DFT results

Cd3Hg5Se4Te4 [R3m] by DFT-PBEsol => ΔE_f -0.26 eV/atom